DFT results

r2SCAN+U gives Ba2Cu(PO4)2 (C2/m) an energy of formation of -2.77 eV per atom.

DFT (r2SCAN) gives GdScAu2Ge2 (P3m1) an energy of formation of -0.83 eV per atom.